DFT results

(0001)-oriented wurtzite Ga0.67Sc0.33N between shorted (110)-oriented tantalum electrodes, 8 cation planes thick, ordered alloy with zigzag chains of the rarer cation, bcc Ta strained to fit the film, single domain, at the interface that the polarization points toward by r2SCAN+rVV10 (remark: not checked against measurements; the electrode is strained by up to 6.4%; an interface reacted; the film reconstructed here) => N_contacts/A for Sc(film)–Ta(electrode) 14.1 per nm², shortest Sc(film)–Ta(electrode) distance 2.92 angstrom, average length of interfacial contacts between Sc atoms of the film and Ta atoms of the electrode 3.27 angstrom